Ba3ZnO4 in Pmm2
functional: DFT (r2SCAN)
mass per unit volume: 6.05 g/cm^3
E_hull (compound itself excluded from the hull): 99 meV/atom
atomization energy per atom: 4.80 eV atom⁻¹

Zr2SnO5 in P21/c
functional: DFT (r2SCAN)
net spin moment: 0.00 Bohr magnetons per atom

Rb2CuVTe2Se2 in Fdd2
functional: r²SCAN+rVV10
mass per unit volume: 4.55 g/cm^3
E_hull (compound itself excluded from the hull): 29 meV/atom
atomization energy per atom: 3.52 eV atom⁻¹

NaNbN2 in P2/c
functional: DFT (r2SCAN)
average volume per atom: 12.1 Å^3/atom

SrSc2Hf2Sb2S in I4/mmm
functional: DFT (r2SCAN)
E_f: -1.14 eV atom⁻¹

CuGa2(SeO3)4 in P2_1/c
functional: r²SCAN+U+rVV10
remark: the magnetic order is undecided
net spin moment: 0.00 Bohr magnetons per atom

(11-2) Fe2Pt3Al surface in C2/m, slab: large
functional: RPBE
E_ads(O) from RPBE: -0.04 eV

Rb8PdI6 in Pm-3m
functional: r²SCAN+rVV10
net spin moment: 0.00 Bohr magnetons per atom